Sc4Bi4Te3Se in I4mm by r2SCAN meta-GGA (remark: doubtful: the cell and its end members may not have kept one structure) -> energy of mixing from ScBiTe and ScBiSe in the P4/nmm structure 13.17 meV/atom